{"compound": "a 5-atom Bi cluster on Ru(0001), with a quarter layer of O in hcp hollows (2×2)", "system": "lowest form found, unreacted with the surface", "method": "PBEsol", "remark": "the same calculation in r2SCAN+rVV10 missed its lab check; a larger cell may hold a lower, longer shape", "E_b = [n E_adatom/slab − E_cluster/slab − (n − 1) E_slab]/n [eV]": -0.23, "energy cost of splitting off one atom as an isolated adatom [eV]": -0.34, "E_b = (E_slab + n E_atom − E_cluster/slab)/n [eV]": 3.83, "energy cost of dividing into two surface-bound clusters with 3 and 2 atoms [eV]": -0.87}
{"compound": "Ru_5 on TiN(111) with the next N plane completely substituted by NH groups", "system": "lowest-energy structure found, unreacted with the surface", "method": "RPBE", "remark": "the same calculation in r2SCAN+rVV10 missed its lab check; a much lower form may have been missed; rests on an intact structure that is metastable against reacting with the surface; an idealized termination", "E_b = [n E_adatom/slab − E_cluster/slab − (n − 1) E_slab]/n [eV]": 0.81, "energy cost of splitting off one atom as an isolated adatom [eV]": 1.38, "ΔE per atom relative to bulk metal [eV]": 2.69, "E_b = (E_slab + n E_atom − E_cluster/slab)/n [eV]": 3.28, "energy cost of dividing into two surface-bound clusters with 3 and 2 atoms [eV]": 3.00}
{"compound": "Ir_3 supported on non-terminated Si(100) with a p(2×2) buckled-dimer structure", "system": "lowest-energy isomer located, incl. any surface reaction", "method": "rev-vdW-DF2", "remark": "the same calculation in r2SCAN+rVV10 missed its lab check; an atom lies within the surface; includes the cost of raising sunken adatoms to the surface; it reacts with the surface, and a lower structure may well be missing", "E_b = [n E_adatom/slab − E_cluster/slab − (n − 1) E_slab]/n [eV]": 1.16}
{"compound": "W_4 cluster on α-cristobalite SiO2(101) functionalized with Cl at 4.9 per nm²", "system": "lowest-energy structure found, unreacted with the surface", "method": "r2SCAN+rVV10", "remark": "this method missed its lab check; may include a change of the surface itself; rests on an intact structure that is metastable against reacting with the surface", "E_b = [n E_adatom/slab − E_cluster/slab − (n − 1) E_slab]/n [eV]": 3.50, "energy cost of splitting off one atom as an isolated adatom [eV]": 5.92, "ΔE per atom relative to bulk metal [eV]": 4.52, "E_b = (E_slab + n E_atom − E_cluster/slab)/n [eV]": 3.83, "energy cost of dividing into two surface-bound clusters with 2 and 2 atoms [eV]": 6.42}
{"compound": "Ni2 cluster adsorbed on monolayer WSe2", "system": "lowest-energy structure found, unreacted with the surface", "method": "r2SCAN+rVV10", "remark": "this method missed its lab check; an atom lies within the surface; the flat form isn't level", "E_b = [n E_adatom/slab − E_cluster/slab − (n − 1) E_slab]/n [eV]": 0.04, "energy cost of splitting off one atom as an isolated adatom [eV]": 0.08, "ΔE per atom relative to bulk metal [eV]": 2.22, "E_b = (E_slab + n E_atom − E_cluster/slab)/n [eV]": 2.63}